With r²SCAN, we obtain for Co$_2$Fe$_3$Rh [#123] a magnetization M of 2.29 Bohr magnetons per atom.

Calculations on CrN$_3$Zr$_2$ [#71] with r²SCAN yield a magnetization M of 0.44 Bohr magnetons per atom.

Calculations on Al$_5$CoCu$_3$Ni(110) [#99] (6.2 Å thick layer) with r²SCAN+rVV10 yield a magnetization M of 0.09 Bohr magnetons per atom.

Calculations on Ga$_3$Mn [#136] with LDA yield a magnetization M of 0.17 Bohr magnetons per atom.

With r²SCAN, we obtain for the (010) surface of FePt3Ga [C2/c] (7.2 Å film) a magnetization M of 0.85 Bohr magnetons per atom.

With WC, we obtain for Fe$_2$RhTi [#216] a magnetization M of 1.19 Bohr magnetons per atom.

Calculations on FeMn$_2$Sn(110) [#216] (6.3 Å thick layer) with r²SCAN yield a magnetization M of 2.62 Bohr magnetons per atom.

Calculations on a (10-10) film of GdPdSb (about 8 Å thick, with Au for the outermost Pd) with GGA-PBEsol yield a magnetization M of 2.40 Bohr magnetons per atom.

With HSEsol, we obtain for a film, in (11$\bar{2}$0) orientation, of Ni$_2$Pt$_7$ (around 7 Å thick, {211} surface in the parent cubic setting, substitutional Au on the outermost Pt sites) a magnetization M of 0.45 Bohr magnetons per atom.

With GAM, we obtain for IrMn$_3$Si(110) [#198] (8.8 Å thick layer) a magnetization M of 2.11 Bohr magnetons per atom.

Calculations on GaRu$_4$SiV$_2$ [#131] with optB88-vdW yield a magnetization M of 0.02 Bohr magnetons per atom.

Calculations on the (100) surface of CeTiGe [P4/nmm] (8.0 Å film) with GGA-PBEsol yield a magnetization M of 0.32 Bohr magnetons per atom.

With GGA-PBEsol, we obtain for a film, in (10$\bar{1}$0) orientation, of Ag$_2$CrO$_2$ (about 10 Å thick, with copper in place of the outermost silver) a magnetization M of 0.54 Bohr magnetons per atom.

With HISS, we obtain for a film, in (001) orientation, of CoFeNi (film thickness ~11 Å, plane indexed on the ordered lattice) a magnetization M of 1.91 Bohr magnetons per atom.

Calculations on the (100) facet of ErRu₂Si₂ [I4/mmm, tetragonal] (6.2 Å film) with GGA-PBEsol yield a magnetization M of 0.51 Bohr magnetons per atom.

Calculations on a (10-11) film of BaFe2H6 (about 9 Å thick (on the ordered crystal's own axes), with Cl for the outermost H) with r²SCAN (remark: doubtful: the cells may differ in a second way, such as a distortion that only some of them made, so their differences needn't come from the stated change) yield a magnetization M of 0.59 Bohr magnetons per atom.

With rMS-RPBEl, we obtain for Al$_2$B$_6$Fe$_6$Ga [#12] a magnetization M of 0.58 Bohr magnetons per atom.

Calculations on the (001) surface of Mn2VS4 [C2/m] (15.6 Å film) with r²SCAN yield a magnetization M of 1.57 Bohr magnetons per atom.

With AM05, we obtain for Ni$_5$Pd$_2$Pt$_2$(001) [#12] (11.0 Å thick layer) a magnetization M of 0.57 Bohr magnetons per atom.

With HSE06, we obtain for a film, in (101) orientation, of Hf$_3$PdRu$_2$ (around 12 Å thick, {310} surface in the parent cubic setting, substitutional Co on the outermost Ru sites) a magnetization M of 0.14 Bohr magnetons per atom.

With GGA-PBEsol, we obtain for FeRu$_3$Sc$_4$ [#139] a magnetization M of 0.19 Bohr magnetons per atom.

With r²SCAN, we obtain for CoFe$_2$NiPt$_2$(110) [#99] (3.7 Å thick layer) a magnetization M of 1.70 Bohr magnetons per atom.

Calculations on a film, in (110) orientation, of Co$_2$Ir$_3$W (approximately 8 Å thick, indexed in the ordered unit cell, with Cu on the outermost Co sites) with GGA-PBEsol yield a magnetization M of 0.23 Bohr magnetons per atom.

With GGA-PBEsol, we obtain for CoNb$_8$(100) [#139] (4.8 Å thick layer) a magnetization M of 0.17 Bohr magnetons per atom.